Calculated properties

[r2SCAN+rVV10] slab model of the tetragonal Hf0.5Zr0.5O2 (101) surface (P42/nmc, free-standing, 6 cation layers), indexed on a 3.6 × 3.6 × 5.2 Å cell, Hf and Zr in alternate planes, bare, doped with 1 Y for Hf and 1 interstitial H per 45 Å² cell, dopants in the outermost cation layer (remark: not checked against measurements; the k-mesh can miss a band edge): dopant-side surface ionization potential = 5.80 eV, VBM depth below the far-side vacuum level = 7.15 eV, depth of the conduction band minimum below the vacuum level of the face near the dopants = 1.44 eV, surface electron affinity on the side of the slab furthest from the dopant atoms = 2.79 eV, calculated E_gap (counting any surface states) = 4.4 eV
[one-shot HSE06 on r2SCAN+rVV10 orbitals and geometries] a free-standing (100) film of 6 cation layers cut from antipolar orthorhombic (Pbca) Hf0.5Zr0.5O2, indexed on a 10.0 × 5.2 × 5.1 Å cell, Hf and Zr in alternate planes, with 1 HF taken up on each face per 27 Å² cell (remark: this method missed its lab check; sensitive to the arrangement of H; the k-mesh can miss a band edge): ionisation energy from the bulk band edge (mean of both faces) = 9.00 eV
[one-shot HSE06 on r2SCAN+rVV10 orbitals and geometries] freestanding ZrO2 membrane with (011) faces and 10 cation layers, derived from the polar oIII polymorph (Pca2_1), bare slab, polar direction along c (remark: this method missed its lab check; it may have no barrier to the lower form; only metastable; the k-mesh can miss a band edge): ionisation energy from the bulk band edge (polarisation's positive face) = 6.19 eV, depth of the bulk valence band maximum below the vacuum level of the negative polar face = 8.12 eV